At the DFT-HSE06 level, La3AlO6 in Cmc21 shows a calculated minimum direct band gap of 5.85 eV. At the DFT-r2SCAN level, Ti2Al4C5 in R-3m shows a formation energy of -0.4 eV per atom. According to DFT-r2SCAN, BaCaSn2 in Cmcm has a magnetic moment per atom of 0.0 Bohr magnetons per atom. At the DFT-r2SCAN level, SrSi in Pnma shows an incompressibility of 48 GPa. According to r2SCAN, harmonic, Nb4Ga2C in Fd-3m has a lowest Γ-point optical phonon frequency (r2SCAN, negative if imaginary) of -90 cm-1, an ω_max(Γ) (r2SCAN, no LO-TO splitting) of 571 cm-1, a r2SCAN frequency of the softest cell-doubling mode (imaginary shown as negative) of -68 cm-1, a frequency of the most unstable phonon mode from r2SCAN (negative, or 0 if all modes are stable) of -90 cm-1 and a maximum phonon wavenumber at the r2SCAN level of 571 cm-1. At the r2SCAN+rVV10 level, Ta5S2 in I4/mmm shows an incompressibility of 117 GPa. According to DFT-r2SCAN, RuIn3 in P42/mnm has a formation energy of the most stable exchange antisite pair of 3.97 eV. According to DFT-r2SCAN, Cs2NiO2 in I4/mmm has a largest atomic magnetic moment of 1.27 μB, a magnetization of 0.00 T and a magnetic energy difference ΔE = E_other − E_FM (lowest-energy other order) of -5 meV per magnetic atom. As measured, C (Fd-3m) has a smallest direct gap of 7.3 eV (diamond). According to DFT-HSE06, cubic diamond (C) has a calculated minimum direct band gap of 6.99 eV. At the DFT-r2SCAN level, Mg2SnSiN4 in I-42m shows a volume per atom of 12 A^3/atom. At the DFT-r2SCAN level, CaCu4P2 in P42/mnm shows a volume per atom of 14 A^3/atom. In experiments on FeTe (P4/nmm), the density is 6.8 g/cm³ and the cohesive energy is 650 kJ/mol (heats of formation). At the r2SCAN+rVV10 level, FeTe in Cmme shows a density of 6.06 g/cm3, an energy above the lowest-energy combination of other phases of -26 meV/atom and a cohesive energy of 3.82 eV per atom. According to DFT-r2SCAN, the (310) surface of NdPt2Zn9 in I41/amd has a surface energy of 1.2 J/m². At the DFT-r2SCAN level, LaNi4Sb3O12 in P1 shows a formation energy of -1.6 eV per atom. At the DFT-r2SCAN level, WRu7 in P-6m2 shows a density of 13.43 g/cm3, an energy above the lowest-energy combination of other phases of -5 meV/atom, a cohesive energy of 6.54 eV per atom and a density of states at the Fermi level of 0.76 per eV per atom. At the HSEsol level, ScInSe2 in R-3m shows a formation energy of -1.3 eV per atom.